We ran r²SCAN+U+rVV10 on CrVF8 (#4) and found that its density is 3.29 g/cm3 and its ΔE vs. competing phases is 10 meV atom⁻¹. We ran DFT (HSE06) on HgNi3XeO8 (#166) (start: HSE06) and found that its HSE06 generalized Kohn–Sham gap underlying the G₀W₀ calculation is 2.43 eV. When In5Ge3 (#147) is calculated with DFT (r2SCAN), the cell volume per atom is 25.6 Å^3/atom. When GdBrCl (#186) is calculated with hybrid DFT (HSE06), the calculated smallest valence-to-conduction band separation at the same k-point is 1.65 eV. We ran rev-vdW-DF2 on PtSbS (#198) and found that its cell volume per atom is 20.3 Å^3/atom. We ran DFT-PBEsol on MgTi2VN4 (#119) and found that its maximum local magnetic moment is 0.68 μ_B, its magnetization is 0.00 T, its magnitude of the spin polarization at the Fermi level is 0.00 % and its magnetic energy difference ΔE = E_other − E_FM (lowest-energy other order) is -19 meV per magnetic atom. We ran DFT (r2SCAN) on TaPd2Ge3 (P21/m) and found that its density is 10.34 g/cm3, its ΔE vs. competing phases is 49 meV atom⁻¹, its cohesive energy per atom is 4.97 eV/atom and its DOS at E_F is 0.35 per eV per atom. We ran DFT (r2SCAN) on FeCuC (#12) and found that its maximum local magnetic moment is 2.83 μ_B and its magnitude of the spin polarization at the Fermi level is 40 %. We ran r²SCAN+rVV10 on the (320) surface plane of HgZnS2 (#33) and found that its E_surf is 0.47 J/m^2. We ran DFT (r2SCAN) on Ni3V2O6 (#12) and found that its bulk elastic modulus is 174 GPa. We ran r²SCAN+rVV10 on Ba2Zn4Mn2As2Te5 (P-3m1) and found that its bulk elastic modulus is 45 GPa. When BaRhO3 (Pnma) is calculated with DFT-PBEsol, the E_f is -1.75 eV/atom. We ran r²SCAN+rVV10 on BiSnCl5 (#176) and found that its cell volume per atom is 26.6 Å^3/atom. When LiInTh2N4 (#65) is calculated with DFT (r2SCAN), the E_f is -1.07 eV/atom. When palladium diarsenide (PdAs2) (#205) is calculated with DFT (r2SCAN), the E_f is -0.34 eV/atom. When CoBeSi (#63) (nonmagnetic calculation) is calculated with DFT (r2SCAN), the E_f is -0.26 eV/atom. When Ga7Ge2 (#12) is calculated with DFT (r2SCAN), the E_f is 0.04 eV/atom. When ZrTa5C2 (P21/m) (no spin) is calculated with DFT (r2SCAN), the E_f is -0.47 eV/atom. We ran r²SCAN+rVV10 on Ba2AgSb (#225) and found that its cell volume per atom is 35.2 Å^3/atom. When Ti2WO6 (#11) is calculated with r²SCAN+U, the E_f is -2.69 eV/atom. When Ba3YInSb4 (#12) is calculated with DFT (r2SCAN), the magnetic moment per atom is 0.00 μB/atom. When SrN (C2/m) is calculated with DFT (r2SCAN), the magnetic moment per atom is 0.00 μB/atom. We ran DFT (r2SCAN) on Ag2ZnSiS4 (#31) and found that its E_f is -0.60 eV/atom. When chromium(III) oxyhydroxide (CrO(OH)) (#31) is calculated with r²SCAN+U, the magnetic moment per atom is 0.00 μB/atom. We ran DFT (r2SCAN) on bct5 elemental silicon (#139) (nonmagnetic calculation) and found that its calculated energy gap is 0.00 eV. Measurements on Si (phase not stated) find a band gap of 1.17 eV (indirect, X valley). We ran DFT (r2SCAN) on BaCo2NbN3 (Cm) and found that its cell volume per atom is 14.0 Å^3/atom. When Cs2AuI (#225) is calculated with r²SCANh, the calculated energy gap is 3.76 eV. When MgAlNbWN4 (#156) is calculated with DFT (r2SCAN), the shear modulus μ is 162 GPa and the Young's modulus is 402 GPa. When Ba3ScRhBi4 (Cm) is calculated with DFT (r2SCAN), the cell volume per atom is 35.2 Å^3/atom. We ran r²SCAN+U on TiRuO4 (#31) and found that its cell volume per atom is 10.5 Å^3/atom. When AgAlSnS4 (#74) is calculated with DFT (r2SCAN), the cell volume per atom is 20.6 Å^3/atom. We ran DFT (r2SCAN) on Si2O3F2 (#183) and found that its density is 2.03 g/cm3, its ΔE vs. competing phases is 27 meV atom⁻¹ and its cohesive energy per atom is 5.93 eV/atom.